Simulation summary

ligand dissociation Al(CH3CH(CH2)CH3)2F(ad) → Al(CH3CH(CH2)CH3)F(ad) + CH3CH(CH2)CH3(ad) on Al3Ta(110) (Al-terminated)
functional: RPBE//rev-vdW-DF2
intrinsic activation energy of the surface step, from the adsorbed reactant: 0.42 eV
transition-state energy relative to the gas-phase reactant: -0.08 eV

decomposition of surface-bound CHCHC to surface-bound CCHC and hydrogen adatom on Rh(111)
functional: optB88-vdW//rev-vdW-DF2
remark: the same calculation in rev-vdW-DF2 missed its lab check
intrinsic activation energy of the surface step, from the adsorbed reactant: 0.84 eV

elementary step CH3C(O)CHCCH2* → CH3C(O)CHCCH* + H* at the Al/Ir-terminated (110) surface of IrAl
functional: rev-vdW-DF2
remark: this method missed its lab check
intrinsic activation energy of the surface step, from the adsorbed reactant: 0.52 eV
transition-state energy relative to the gas-phase reactant: -2.24 eV

AlBr* dissociation to Al* and Br* on the W(110) surface
functional: rev-vdW-DF2
remark: this method missed its lab check; an earlier saddle may be higher
intrinsic activation energy of the surface step, from the adsorbed reactant: 0.20 eV
transition-state energy relative to the gas-phase reactant: -2.65 eV